Computed values

Crystal; Space group; Case; Functional; Remark; Result
Co₂Si; Fm3̄m, cubic; -; SCAN; -; "density of states N(E) averaged over approximately E_F ± 0.2 eV 1.180 states/eV per atom; ⟨v_F⟩ 3.587 10⁵ m/s; maximum site-projected spin moment 0.000 μB"
Cu₂W; I4/mmm, tetragonal; on the lattice of TaCu2; r²SCAN; -; "density of states N(E) averaged over approximately E_F ± 0.2 eV 0.525 states/eV per atom; ⟨v_F⟩ 5.628 10⁵ m/s"
Al₃Ti₄; P6/mmm, hexagonal; -; WC; -; density of states N(E) averaged over approximately E_F ± 0.2 eV 0.593 states/eV per atom
AgAl₃; P2₁/m, monoclinic; -; GGA-PBEsol; -; density of states N(E) averaged over approximately E_F ± 0.2 eV 0.351 states/eV per atom
Cs₂F₅Zn; P4/mmm, tetragonal; -; MS-PBEl; doubtful: the average over energy may be far from the value at the Fermi level itself, and can even change the other way; density of states N(E) averaged over approximately E_F ± 0.2 eV 0.887 states/eV per atom
LaPPd; I4₁md, tetragonal; -; GGA-PBEsol; -; "density of states N(E) averaged over approximately E_F ± 0.2 eV 0.452 states/eV per atom; G_H 44.23 GPa; Young's modulus E in the Hill approximation 117.7 GPa; elastic constant C11 174.9 GPa; elastic constant C12 78.85 GPa; elastic constant C13 84.62 GPa"
As₄Cd₂GeSi; I4̄2m, tetragonal; -; BEEF-vdW; -; density of states N(E) averaged over approximately E_F ± 0.2 eV 0.241 states/eV per atom
Ag₃AuY₂; P4mm, tetragonal; -; PBEsol+SOC; -; density of states N(E) averaged over approximately E_F ± 0.2 eV 0.396 states/eV per atom
alpha′-Ag3In; Pm-3m; -; r2SCAN+rVV10; -; "density of states N(E) averaged over approximately E_F ± 0.2 eV 0.283 states/eV per atom; ⟨v_F⟩ 12.84 10⁵ m/s"
ScHfTi2N4; P2/m; -; DFT-LDA; -; density of states N(E) averaged over approximately E_F ± 0.2 eV 0.363 states/eV per atom
SeSiTh; I4/mmm, tetragonal; +3% shear strain between [110] and [001]; GGA-PBEsol; -; "density of states N(E) averaged over approximately E_F ± 0.2 eV 0.168 states/eV per atom; E(ε) − E(0) 3.874 meV per atom; shearing stress (τ) 1.815 GPa"
InY₄Zn; P4/mmm, tetragonal; -; r²SCAN; -; density of states N(E) averaged over approximately E_F ± 0.2 eV 1.121 states/eV per atom